First-principles data

According to PBEsol, Fe14CoCd [Cmmm] has a computed energy band gap of 0.00 eV. According to revPBE0, Bi4 Hf1 Pt4 Zr2 [#121] has a computed smallest direct gap of 1.723 eV. At the r²SCAN level, Au3 Ta1 [#59] (with the lattice vectors of ZrAu3) shows an elastic Debye temperature θD of 206.6 K. According to HSE06, KTlCl4 [I41/a] (+3% biaxial strain in the (100) plane) has a computed energy band gap of 3.82 eV. At the r²SCAN level, N2 Nb1 Ta1 [#8] (external pressure of 6 GPa) shows a longest center-to-vertex distance in the N coordination polyhedron of 2.122 Å and a volume change of -2.351 %. According to PBEsol+DMFT, N5 Ti1 Zr4 [#12] has a highest long-lived on-site d-electron moment in the paramagnetic (PM) phase of 0.158 μ_B, a highest instantaneous on-site magnetic moment of the d electrons of 1.423 μ_B and an effective mass enhancement of 1.087. According to HISS, Gd1 N1 Sc2 Zn1 [#123] has a single-crystal elastic constant C13 of 40.57 GPa, a single-crystal elastic constant C33 of 224.8 GPa, a single-crystal elastic constant C44 of 75.74 GPa, a maximum site-projected spin moment of 7.013 μ_B, a Poisson's ratio (Hill) of 0.206 and a longitudinal wave velocity of the polycrystalline aggregate of 5.964 km s⁻¹. According to r²SCAN, As2 La4 P1 Sb1 [#65] (-0.75% (001) biaxial strain) has a longest center-to-vertex distance in the Sb coordination polyhedron of 3.205 Å and a relative change in the (001) interplanar spacing of 0.538 %.